Simulation summary

With BSE on r²SCAN, we obtain for PdSi4O9N2 (space group P-1) a linear dichroism of the N K edge of 18.19 Mb and a depth of the N K edge's first peak under the conduction band by the Bethe-Salpeter equation of 4.4 eV.
Calculations on CuZn2 (space group P21/m, monoclinic) with r²SCAN+rVV10 yield a volume of 12.7 Å³/atom.